Within DFT (PBE), ordered Ti₀.₅Hf₀.₅Si₂ (F222) (keeping the TiTaSi₄ lattice) is found to have a mean nearest-neighbor separation of 2.552 Å and a mean bond length between the Hf site and its 10 nearest neighbours of 2.701 Å. Within DFT (PBE), α-MoB2 (P6/mmm) (on the lattice of TaB2) is found to have a mean nearest-neighbor separation of 2.007 Å and a mean bond length between the Mo site and its 12 nearest neighbours of 2.444 Å. strontium titanium ruthenium oxide (Sr₂TiRuO₆) (P4/mmm) (shear strain of +4.5% between the [100] and [001] directions) was studied in DFT (PBE), where its mean nearest-neighbor separation equals 2.113 Å, its d_min(Sr–first shell) equals 2.719 Å and its longest Sr–neighbour distance in the first coordination sphere equals 2.903 Å. Hf₂V₂CN₃ (C2/m) ((100) biaxial strain, ε_∥ = +3%, ε_⊥ = 0) was studied in r2SCAN meta-GGA, where its mean nearest-neighbor separation equals 2.107 Å, its d_min(V–first shell) equals 2.030 Å and its longest V–neighbour distance in the first coordination sphere equals 2.419 Å.